DFT results

Ca$_4$PBiO (I4mm), neutral phosphorus vacancy (V$_{P}$), 35-atom cell, from the pure elements
functional: r²SCAN+D4
remark: doubtful: it includes the strain energy of another functional's geometry
formation energy E$_f$: 4.63 eV

SnSi3 (Cmcm), neutral F interstitial, 32-atom cell, Si-rich
functional: PBEsol
formation energy E$_f$: -2.06 eV